{"compound": "HfO2", "space_group": "Pca21", "system": "Si on Hf's site next to interstitial O, charge +1, spin 1/2, about C1 symmetry, nucleus: O with 1 O at 1.31 Å and 2 Hf at 2.25 to 2.26 Å, 1.31 Å from the atom with the most spin", "method": "r2SCAN on HSE06 geometries", "remark": "the electron may be partly the host's own", "quadrupole coupling eQVzz/h of ¹⁷O [MHz]": -15.4, "net spin on the atom (in its Voronoi cell) [electrons]": 0.276}
{"compound": "pre-reactive complex of the gas-phase protonolysis reaction Sn(N(CH3)2)4 + HCOOH -> Sn(N(CH3)2)3(HCOO) + HN(CH3)2", "system": "spin multiplicity 1", "method": "ωB97X-D3(BJ)", "Sn-N distance (bond that the reaction breaks) [Å]": 2.06, "Sn-N Mayer bond order (bond that the reaction breaks)": 0.73, "H-O distance (bond that the reaction breaks) [Å]": 1.04, "H-O Mayer bond order (bond that the reaction breaks)": 0.81, "Sn-O distance (bond that the reaction forms) [Å]": 3.76, "Sn-O Mayer bond order (bond that the reaction forms)": 0.03}
{"compound": "non-crystalline Ga-Zn oxide of metal composition Ga:Zn = 2:1", "system": "Zn atom (bonded to 5 O; 3.04 Å from the defect) at interstitial H (charge -1; as H on metal; nearest metals Ga at 1.7 Å, Ga at 1.8 Å, Zn at 2.7 Å, Zn at 3.0 Å and Ga at 3.1 Å)", "method": "DFT (r2SCAN)", "remark": "not checked against measurements; a learned potential made the glass; usually not the lowest form at this charge; without the cell's charged background, about 0.2 eV higher per unit of positive charge; with the core hole its sign may differ", "initial-state Zn 1s binding-energy shift (relative to its element's mean in the defect-free film) [eV]": 0.09, "initial-state Zn 1s binding-energy shift (relative to the same atom without the defect) [eV]": -0.10}
{"compound": "CaTiO3 perovskite (2 Gd_Ca + 1 Ca vacancy per 8 f.u.)", "system": "cell relaxed to zero stress, most favorable configuration found, in space group Pm, pseudocubic coordinate system with a ≤ b ≤ c", "method": "DFT (PBEsol)", "remark": "the same calculation in PBEsol on the r2SCAN+rVV10 structure missed its lab check", "optical permittivity along a": 6.16, "optical permittivity along b": 5.99, "optical permittivity along c": 6.05}
{"compound": "β-Ga2O3", "space_group": "C2/m, monoclinic", "system": "iridium-on-gallium substitution, oct. Ga site, uncharged, direction-averaged", "method": "HSE06 (partly with r2SCAN force constants) + T-matrix and Boltzmann transport", "remark": "the same calculation in r2SCAN missed its lab check", "lattice thermal conductivity at 300 K (1e17 defects/cm³) [W/(m K)]": 16.2, "lattice thermal conductivity at 300 K (1e18 defects/cm³) [W/(m K)]": 16.2, "lattice thermal conductivity at 300 K (1e19 defects/cm³) [W/(m K)]": 16.1, "lattice thermal conductivity at 300 K (1e20 defects/cm³) [W/(m K)]": 14.9, "lattice thermal conductivity at 300 K (1e21 defects/cm³) [W/(m K)]": 9.77}
{"compound": "monoclinic ZrO2", "space_group": "P2_1/c, monoclinic", "system": "pair made of interstitial oxygen and a hafnium-on-zirconium substitution, charge -1, spin 1/2, about C1 symmetry, nucleus: Zr with 8 O at 2.07 to 2.36 Å, 2.21 Å from the atom with the most spin", "method": "hybrid DFT (HSE06)", "remark": "this charge is never the stable one; the isotropic part is numerically unsure by about 3 MHz; the isotropic part lacks core polarization", "principal ⁹¹Zr hyperfine value (smallest in size) [MHz]": 11.8, "principal ⁹¹Zr hyperfine value (middle in size) [MHz]": 12.5, "principal ⁹¹Zr hyperfine value (largest in size) [MHz]": 13.6}
{"compound": "4H-SiC", "space_group": "P63mc", "system": "Al on Si's site next to interstitial C, in its lowest form at each charge", "method": "DD-r2SCAN", "remark": "not checked against measurements", "relaxation volume (charge -1, Fermi level at the valence band top) [Å³]": 14.4, "relaxation volume (charge -1, Fermi level at the conduction band bottom) [Å³]": 13.9, "slope of the formation energy with tensile biaxial strain in the (001) plane (charge -1, Fermi level at the valence band top) [meV/%]": -399, "slope of the formation energy with tensile strain under uniaxial stress along [100] (charge -1, Fermi level at the valence band top, minimum over orientations) [meV/%]": -265, "slope of the formation energy with tensile strain under uniaxial stress along [100] (charge -1, Fermi level at the valence band top, maximum over orientations) [meV/%]": -106}
{"compound": "Pca2_1 ZrO2 (111) slab in vacuum (6 cation layers)", "system": "polar axis c, with 1 × (OH⁻ added on the positive face and H⁺ added on the negative face), doped with 1 Al for Zr and 1 interstitial H per 46 Å² cell, dopants in the outermost cation layer at the polarization's positive face", "method": "r2SCAN+rVV10", "remark": "not checked against measurements", "solution energy (taking up corundum and H2O and giving off monoclinic ZrO2) [eV per Al]": -0.258}